With r²SCAN+rVV10, we obtain for Rb₂SiS₃ (C2/m, monoclinic) a bulk modulus K of 21 GPa.

Calculations on MnPt₈Cu₂ intermetallic (C2/m, monoclinic) with r2SCAN yield an average Bader volume per Mn atom of 9.4 Å³, an average Bader volume per Pt atom of 16.3 Å³ and an average Bader volume per Cu atom of 10.3 Å³.

Calculations on Sc5MgBi3 (P63/mcm) with r2SCAN yield a DOS(EF) (with SOC) of 0.67 per eV per atom.

Calculations on the nickel aluminum germanide Ni₅Al₃Ge₂ (Cmcm, orthorhombic) with r2SCAN yield a DOS at the Fermi level of 0.34 per eV per atom.

With r²SCAN+rVV10, we obtain for the lanthanum nitride La₂N (P3̄m1, trigonal) a plasma frequency ωp of 2.43 eV, a Fermi velocity vF (rms) of 2.71 ×10⁵ m/s, a ρ0λ product of 23.9 ×10⁻¹⁶ Ω m², a min. plasma freq. of 2.02 eV, a largest principal plasma frequency of 2.61 eV and a resistivity scaling figure of merit ρλ for the best axis of 20.8 ×10⁻¹⁶ Ω m².

With r²SCAN+rVV10, we obtain for lithium hydrogen tartrate (P2₁, monoclinic) a valence-band separation Ev1 − Ev2 of 0.00 eV.

Calculations on the sodium bismuth plutonium telluride Na₃BiPu₂Te₆ (C2/m, monoclinic) with r²SCAN+rVV10 yield a ΔE to next VB (same spin) of 0.05 eV.

Calculations on CoIr₄Ga₃ intermetallic (I4/mmm, tetragonal) with r2SCAN yield a net magnetization of 0.3 μB per atom.

Calculations on NaCdPSe4 (I-4) with r²SCAN+rVV10 yield an electric field gradient (EFG) Vzz at sodium nuclei of 0.67 ×10²¹ V/m², an EFG asymmetry parameter η at the Na site of 0.00, a modulus of the sodium nuclear quadrupole coupling e²Qq/h of 1.70 MHz, a highest nuclear quadrupole resonance frequency of sodium of 0.848 MHz, an electric field gradient (EFG) Vzz at cadmium nuclei of 3.99 ×10²¹ V/m² and an EFG asymmetry parameter η at the Cd site of 0.00.

With r²SCAN+rVV10, we obtain for AgBa₂S₂I₂ (I4/mmm, tetragonal) an unscreened Drude ħω_p of 2.46 eV, a lowest principal unscreened plasma frequency of 0.11 eV, a ħω of the lowest plasmon of 11.13 eV, an interband threshold energy Eib of 0.97 eV, a solar absorptance αs (opaque) of 78 % and a visible light transmittance of a 10 nm film of 86 %.

With r2SCAN, we obtain for NiY₄Se₂S (P2/m, monoclinic) a net magnetization of 0.0 μB per atom.

Calculations on TlCu2S2 (I4/mmm) with r2SCAN yield a 6s orbital population per Tl atom (occupied states) of 1.9, an occupied Tl 6s band center relative to the Fermi level of -4.90 eV, a 6p orbital population per Tl atom (occupied states) of 0.9, a 3d orbital population per Cu atom (occupied states) of 9.6, an occupied Cu 3d band center relative to the Fermi level of -2.50 eV and a 3p orbital population per S atom (occupied states) of 4.8.

With r2SCAN, we obtain for Y₅Ir₄Pd intermetallic (P4/mmm, tetragonal) a reflection dip wavelength λ_dip of 440 nm and a reflectivity at the dip wavelength of 31 %.

Calculations on SrFeTe₂O₆ (C2/c, monoclinic) with r²SCAN+U yield a conduction-band effective mass of 4.50 m_e.

With r²SCAN+rVV10 shifted to the HSE06 gap, we obtain for the potassium samarium neptunium sulfide K₄Sm₃NpS₈ (R3̄m, rhombohedral) a long-wavelength refractive index of 2.21, an ion-clamped dielectric constant of 4.88, a n at 589 nm of 2.43, an optical anisotropy Δn in the long-wavelength limit of 0.204, a birefringence Δn at 589 nm of 0.408 and an energy at which direct absorption first reaches 1 per micrometre of 1.87 eV.

With r²SCAN+rVV10, we obtain for Fr₃HI₂ (P3̄m1, trigonal) a modulus of the iodine nuclear quadrupole coupling e²Qq/h of 58.9 MHz and a highest nuclear quadrupole resonance frequency of iodine of 17.7 MHz.

With r²SCAN+U, we obtain for the silver cobalt fluoride Ag₄Co₂F₉ (C2/c, monoclinic) an enthalpy of formation of -1.6 eV/atom.

With r2SCAN, we obtain for Ta4Nb5Pd2 (P-1) a 11 component of the elastic stiffness tensor in Voigt notation of 259 GPa, a 12 component of the elastic stiffness tensor in Voigt notation of 148 GPa, a 13 component of the elastic stiffness tensor in Voigt notation of 145 GPa, a 22 component of the elastic stiffness tensor in Voigt notation of 266 GPa, a 23 component of the elastic stiffness tensor in Voigt notation of 158 GPa and a 33 component of the elastic stiffness tensor in Voigt notation of 276 GPa.

Calculations on the cesium scandium neptunium sulfide Cs₃Sc₃NpS₈ (R3̄m, rhombohedral) with r²SCAN+rVV10 yield a maximum spin moment within an atomic sphere of 2.91 Bohr magnetons.

With r2SCAN, we obtain for the vanadium chromium germanide VCr₂Ge (Ama2, orthorhombic) a ρ × λ (worst axis) of 31.4 ×10⁻¹⁶ Ω m² and a charge-current spin polarization Pj of 6 %.

Calculations on CaCuPtO4 (C2/c) with r2SCAN yield a 46 component of the elastic stiffness tensor in Voigt notation of -13.7 GPa.

Calculations on the silver lead fluoride AgPbF₄ (I4/mcm, tetragonal) with r2SCAN yield an average Ag Bader charge of 1.24 e, an average Pb Bader charge of 1.66 e and an average F Bader charge of -0.73 e.

Calculations on the cesium lutetium arsenide Cs₃LuAs₂ (Ibam, orthorhombic) with r²SCAN+rVV10 yield a DOS effective mass md* of the conduction band of 0.39 m_e, a conduction-band effective DOS at room temperature of 6e+18 per cm³, an energy offset of the second conduction band from the first of 0.42 eV, a valence-band hole effective mass of 0.74 m_e, a mh* (DOS) of 1.1 m_e and a Nv at room temperature of 2.9e+19 per cm³.

Calculations on the hafnium cobalt arsenide HfCoAs (F4̄3m, cubic) with r2SCAN yield a DOS effective mass md* of the conduction band of 6.8 m_e, a conduction-band effective DOS at room temperature of 4.4e+20 per cm³, an energy offset of the second conduction band from the first of 1.14 eV, a valence-band hole effective mass of 1.3 m_e, a mh* (DOS) of 5.4 m_e and a Nv at room temperature of 3.2e+20 per cm³.

Calculations on NiTaO₉P₂ (Pnma, orthorhombic) with r²SCAN+U yield a ΔE_hull of 129 meV atom⁻¹, a density of 4.24 g/cc and a DFT+SOC formation energy of -2.329 eV/atom.

Calculations on the cesium lanthanum cobalt chloride CsLaCoCl₆ (C2, monoclinic) with r²SCAN+U+rVV10 yield an enthalpy of formation of -2.0 eV/atom.

Calculations on SrCuBiAs (P4/nmm) with r²SCAN+rVV10 yield a reflectivity at 450 nm of 24 %, a reflectivity at 550 nm of 48 %, a reflectivity at 633 nm of 64 % and a reflectivity at 650 nm of 65 %.

Calculations on the potassium sodium gold oxide KNa₂AuO₂ (Pnnm, orthorhombic) with r2SCAN yield a bandgap pressure coefficient αP of 97.0 meV/GPa, a calculated volume deformation potential of the band gap aV of -3.41 eV, a calculated volume deformation potential of the minimum direct band gap of -3.58 eV and a B of 35.1 GPa.

Calculations on the dysprosium sulfide Dy₃S₄ (I4̄3d, cubic) with r2SCAN yield an average Dy Bader charge of 1.85 e and an average S Bader charge of -1.39 e.

Calculations on CaTiRuO6 (P-3) with HSE06 yield a calculated bandgap of 0.9 eV.

Calculations on the plutonium beryllium hydride PuBe₄H₁₂ (Im3̄, cubic) with r²SCAN shifted to the HSE06 gap yield a long-wavelength refractive index of 2.18, an ion-clamped dielectric constant of 4.76, a n at 589 nm of 2.26, an Abbe no. of 20, an energy at which direct absorption first reaches 1 per micrometre of 3.57 eV and a calculated absorption onset energy minus bandgap of 0.51 eV.

With r2SCAN, we obtain for LaRh2In2 (P4/nmm) an average Bader volume per La atom of 23.2 Å³, an average Bader volume per Rh atom of 23.5 Å³ and an average Bader volume per In atom of 20.2 Å³.